DFT results

Compound; Symmetry; Case; Method; Remark; Result
Mn3FeC4; Pmm2, no. 25; -; r2SCAN+rVV10; -; "DOS within ~0.4 eV of EF 0.588 states/eV per atom; DOS spin polarization near EF -7.67 %; maximum site-projected spin moment 2.370 μB"
Mn2CoIn; F-43m, no. 216; Zn_Co center, on 1 of 8 sublattice sites; DFT (PBEsol); doubtful; "DOS within ~0.4 eV of EF 0.757 states/eV per atom; DOS spin polarization near EF 11.70 %; M_tot per cell 14.21 μB; maximum site-projected spin moment 3.119 μB"
rock-salt InSe; -; -; HISS; -; DOS within ~0.4 eV of EF 0.377 states/eV per atom
Ba3GaO5; I4/mcm, no. 140; neutral V_O center (6-fold site), periodic cell with 36 atoms; r2SCAN+rVV10; -; DOS within ~0.4 eV of EF 0.666 states/eV per atom
TiNiSi4; C2/m, no. 12; neutral Ni_Si center (next to 3 Si and 4 Ti), periodic cell with 36 atoms; rev-vdW-DF2; -; DOS within ~0.4 eV of EF 0.410 states/eV per atom
AlB2-type VB2; -; -; LAK; -; DOS within ~0.4 eV of EF 0.382 states/eV per atom
YSi3; I4/mmm; Co substituting for Si (site 2 of 2), 1 in 24; DFT (PBEsol); -; DOS within ~0.4 eV of EF 0.372 states/eV per atom
HfZrWTiTe8; C2, no. 5; -; rev-vdW-DF2; -; "DOS within ~0.4 eV of EF 0.563 states/eV per atom; mixing enthalpy with respect to C2/m Zr2WTiTe8 and C2/m Hf2WTiTe8 -0.204 meV per atom"
CaCo2Ga3; Cmcm; Cd substituting for Ga (9-fold site), 1 in 12; DFT (PBEsol); -; DOS within ~0.4 eV of EF 0.729 states/eV per atom
CaAu6Zn6; P6/mmm, no. 191; -; r2SCAN meta-GGA; -; DOS within ~0.4 eV of EF 0.324 states/eV per atom
CdI2-type HfTe2; -; Br_Te center, on 1 of 18 sublattice sites; r2SCAN+SOC; -; DOS within ~0.4 eV of EF 0.283 states/eV per atom
Ti4WRu3; P4/mmm, no. 123; Ta_Ti center (8-fold site), on 1 of 16 sublattice sites; r2SCAN+rVV10; -; DOS within ~0.4 eV of EF 0.498 states/eV per atom